According to DD-r²SCAN, a complex of fluorine on the carbon site and vanadium on the silicon site in 4H-SiC (energetically preferred configuration in each charge state) (remark: not checked against measurements) has a relaxation volume (charge -1, Fermi level at the valence band top) of 10.1 Å³, a relaxation volume (charge -1, Fermi level at the conduction band bottom) of 9.6 Å³, a slope of the formation energy with tensile biaxial strain in the (001) plane (charge -1, Fermi level at the valence band top) of 0 meV/%, a slope of the formation energy with tensile strain under uniaxial stress along [100] (charge -1, Fermi level at the valence band top, minimum over orientations) of -39 meV/% and a slope of the formation energy with tensile strain under uniaxial stress along [100] (charge -1, Fermi level at the valence band top, maximum over orientations) of 19 meV/%. According to DD-r²SCAN, a complex of cadmium on the gallium site and nitrogen on the phosphorus site (Cd_Ga–N_P) in zinc blende GaP (F-43m) (energetically preferred configuration in each charge state) (remark: not checked against measurements) has a relaxation volume (charge -1, Fermi level at the valence band top) of -12.3 Å³, a relaxation volume (charge -1, Fermi level at the conduction band bottom) of -9.5 Å³, a slope of the formation energy with tensile biaxial strain in the (001) plane (charge -1, Fermi level at the valence band top) of 80 meV/%, a slope of the formation energy with tensile strain under uniaxial stress along [110] (charge -1, Fermi level at the valence band top, minimum over orientations) of 29 meV/% and a slope of the formation energy with tensile strain under uniaxial stress along [110] (charge -1, Fermi level at the valence band top, maximum over orientations) of 49 meV/%. According to HSE06, a complex of fluorine on the oxygen site and zinc on the tin site (F_O–Zn_Sn) in rutile SnO2 (energetically preferred configuration in each charge state) (remark: not checked against measurements) has a relaxation volume (charge -1, Fermi level at the valence band top) of 2.1 Å³, a relaxation volume (charge -1, Fermi level at the conduction band bottom) of -6.8 Å³, a slope of the formation energy with tensile biaxial strain in the (001) plane (charge -1, Fermi level at the valence band top) of -47 meV/% and a slope of the formation energy with tensile strain under uniaxial stress along [100] (charge -1, Fermi level at the valence band top) of -10 meV/%. At the r2SCAN level, scandium on the zinc site (Sc_Zn) in cubic ZnS (energetically preferred configuration in each charge state) (remark: not checked against measurements) shows a relaxation volume (charge 0) of 11.9 Å³, a slope of the formation energy with tensile biaxial strain in the (001) plane (charge 0, minimum over orientations) of -58 meV/%, a slope of the formation energy with tensile biaxial strain in the (001) plane (charge 0, maximum over orientations) of -25 meV/%, a slope of the formation energy with tensile strain under uniaxial stress along [110] (charge 0, minimum over orientations) of -30 meV/% and a slope of the formation energy with tensile strain under uniaxial stress along [110] (charge 0, maximum over orientations) of -13 meV/%.